Q: What does DFT (PBEsol) give for tetragonal ordered Hf0.5Ti0.5Ge0.5Si0.5O4 in I-4m2, tetragonal (remark: doubtful: the cell and its end members may not have kept one structure)?
A: The enthalpy of mixing ΔH_mix from the I-4m2 end members HfGeSi2O8 and HfGeTi2O8 is 72.69 meV per atom.

Task: estimate the DFT (PBE) result for θ-Al2O3(100) surface in C2/m, monoclinic (thickness t = 11.6 Å).
Answer: E_vac − E_VBM 6.9 eV

Task: estimate the DFT (PBEsol) result for orthorhombic BrSbSr(100) surface in Fdd2, orthorhombic (thickness t = 3.7 Å) (remark: doubtful: the cells may differ in a second way, such as a distortion that only some of them made, so their differences needn't come from the stated change).
Answer: surface formation energy -0.1 J m⁻²

Q: What does DFT (PBE) give for a 2D form of HfS3?
A: The length of lattice vector a is 3.619 Å, the b-axis length is 5.147 Å, the mean NN distance is 2.348 Å, the distance between the outermost atomic planes is 5.892 Å and the Hf–neighbour distance averaged over the 8 closest atoms is 2.636 Å.

Q: What does r2SCAN meta-GGA give for monoclinic Al3Ni(010) surface in P21/m, monoclinic (thickness t = 4.3 Å)?
A: The workfunction is 4.5 eV.

Task: estimate the DFT (PBEsol) result for the (100) surface of GaAlP2 in P-4m2 (5.8 Å film) (remark: doubtful: it includes the strain energy of another functional's geometry).
Answer: surface formation energy 1.0 J m⁻²

Q: What does r2SCAN meta-GGA give for neutral H_i in α-GaLiO2 in R-3m, rhombohedral (relative to the pure elements, supercell of 28 atoms) (remark: doubtful: it includes the strain energy of another functional's geometry)?
A: The defect formation energy is 4.0 eV.

Task: estimate the DFT-LDA result for Ge_Ga (next to 1 Ga and 3 S) in trigonal ordered In0.25Ga0.75Se0.75S0.25 in P3m1, trigonal (1/12 substitution) (remark: doubtful: the moment doesn't fit the electron count, so bands are partly filled on this k-mesh).
Answer: calculated gap between the highest occupied and lowest unoccupied levels 0.000 eV

Q: What does revPBE give for B_C in rhombohedral ordered Ta0.5Nb0.5C in R-3m, rhombohedral (1/14 substitution)?
A: The density of states within about 0.4 eV of the Fermi energy is 0.327 states/eV per atom.

Q: What does r2SCAN meta-GGA give for AlBN2 in P3m1?
A: The calculated band gap Eg is 4.8 eV.

Q: What does DFT (PBEsol) give for orthorhombic CoFe2Pd(001) surface in Cmcm, orthorhombic (thickness t = 6.1 Å)?
A: The density of states within about 0.2 eV of the Fermi energy is 1.026 states/eV per atom, the spin polarisation near the Fermi level is -56.81 % and the largest on-site spin moment is 3.005 Bohr magnetons.

Task: estimate the DFT (PBE) result for wurtzite CdS(11-20) surface (thickness t = 6.3 Å).
Answer: surface formation energy 0.3 J m⁻²